Simulation summary

Fm-3m MgO(100) on Fm-3m HoN(100) by r2SCAN+rVV10 with HSE06 band edges (remark: 4f levels left out) → valence offset (film less substrate) -3.08 eV, conduction offset (film less substrate) 2.78 eV
ThOS(001) [P4/nmm] on a SiC(110) [F4̄3m] substrate by r2SCAN+rVV10 with HSE06 band edges → valence offset (film less substrate) -0.761 eV, conduction offset (film less substrate) -1.14 eV
NaBr(100) [Fm3̄m] on an InGaAs₂(001) [P4̄m2] [zincblende (100)] substrate by r2SCAN+rVV10 with HSE06 band edges → valence offset (film less substrate) -3.28 eV, conduction offset (film less substrate) 1.50 eV
CaF₂(111) [Fm3̄m] on a CdCl₂(0001) [R3̄m] substrate, lattice match 2 by r2SCAN+rVV10 with HSE06 band edges → valence offset (film less substrate) -0.802 eV, conduction offset (film less substrate) 3.83 eV